Calculated properties

DFT (PBEsol) gives the (11-20) surface of In5As2Sb3 [R-3m] (4.1 Å film) an E$_{vac}$ − E$_{F}$ of 4.50 eV.